At the PBE0-D3(BJ) level, gaseous La(SiMe3)Cl2 shows a La-Si bond distance, center to ligand of 2.868 angstrom, a La-Cl bond distance, center to ligand of 2.589 angstrom, a q(La) of the central atom, IAO of 1.03 e and a QTAIM charge on the central La of 1.94 e.